{"formula": "CaZn2P2", "sg": "P-3m1", "xc": "r2SCAN+rVV10", "E_f [eV/atom]": -0.8}
{"formula": "Bi3Ba6O", "sg": "Cmc21", "xc": "r2SCAN+rVV10", "rigidity modulus [GPa]": 7, "modulus of elasticity [GPa]": 19}
{"formula": "Sn5Cu6Ho3", "sg": "Immm", "xc": "r²SCAN", "rigidity modulus [GPa]": 52, "modulus of elasticity [GPa]": 133}
{"formula": "Ga4CoSr", "sg": "Pmma", "xc": "r²SCAN", "clean-limit λL (r2SCAN, SOC-corrected where applicable) [nm]": 63, "clean-limit coherence length (r2SCAN, with any SOC correction) [nm]": 1083, "r2SCAN λ⟨ω²⟩ with spin-orbit correction where applied [meV²]": 126, "α²F-weighted log-average phonon energy from r2SCAN, including any correction for SOC [meV]": 13.9}